CuRuBr6 (space group C2/m), two-dimensional structure, 2-layer; mBEEF; E_vac − E_CBM: 6.38 eV
HfTiSi2O8(001) slab (space group Immm), 9.6 Å slab; TASK; E_vac − E_CBM: 5.31 eV
CsAlH2 (space group Cmcm), (100) surface, 8.9 Å film; r2SCAN meta-GGA; E_vac − E_CBM: 1.96 eV
SrIn2I4 (space group C2/m), (100) surface, 12.2 Å film; DFT (PBEsol); E_vac − E_CBM: 3.26 eV
Ge3SiC(010) slab (space group Cm), 3.7 Å slab; optB88-vdW; E_vac − E_CBM: 4.31 eV
Ag2GeS2Te(010) slab (space group Imm2), 5.9 Å slab; DFT (PBEsol); E_vac − E_CBM: 4.64 eV
ScHfTaO6 (space group P42nm), (100) surface, 4.8 Å film; r2SCAN meta-GGA; E_vac − E_CBM: 3.52 eV
CaMnCl6, neutral chlorine vacancy in a sheet, 32-atom supercell; HISS; E_vac − E_CBM: 6.39 eV
CaAg2GeF8(010) slab (space group Cmmm), 11.4 Å slab; r2SCAN+SOC; E_vac − E_CBM: 4.09 eV
α-NaVO3 (space group C2/c), (001) surface, 11.1 Å film; WC; E_vac − E_CBM: 3.67 eV
cesium hexafluoroaurate (CsAuF6) (space group R-3m), (11-20) surface, 16.1 Å slab; DFT (PBEsol); E_vac − E_CBM: 6.43 eV
LaAgInGa(110) slab (space group F-43m), 5.0 Å slab; HSE12+SOC; E_vac − E_CBM: 3.43 eV
Ga4AlAs4Sb(11-20) slab (space group R3m), 4.1 Å slab; HSE06 hybrid DFT; E_vac − E_CBM: 3.48 eV
RbNbS3(110) slab (space group Cmc21), 12.2 Å slab; GAM; E_vac − E_CBM: 4.13 eV
scheelite-type calcium molybdate(001) slab (space group I41/a), 5.7 Å slab; HSE06 hybrid DFT; E_vac − E_CBM: 3.34 eV
BeCdSe2 (space group Pmn21), (100) surface, 9.7 Å film; HISS; E_vac − E_CBM: 3.33 eV